{"compound": "Mg3PAs", "space_group": "Cmme", "system": "(100) biaxial strain, ε = -2%", "method": "PBE", "first-shell As bond distance (max.) [Å]": 2.676, "strain perpendicular to the (100) plane [%]": 1.177}